{"formula": "RuInZn₂O₆", "sg": "R3", "xc": "r2SCAN", "ΔH_f [eV atom⁻¹]": -1.45}
{"formula": "cobalt dioxide", "sg": "Ia-3", "xc": "r2SCAN+U", "ΔH_f [eV atom⁻¹]": -0.64}
{"formula": "W₃N₅", "sg": "C2/m", "xc": "r2SCAN", "ΔH_f [eV atom⁻¹]": -0.38}
{"formula": "Cu2Sn3SiN4", "sg": "P-1", "xc": "r2SCAN+rVV10", "ΔH_f [eV atom⁻¹]": -0.17}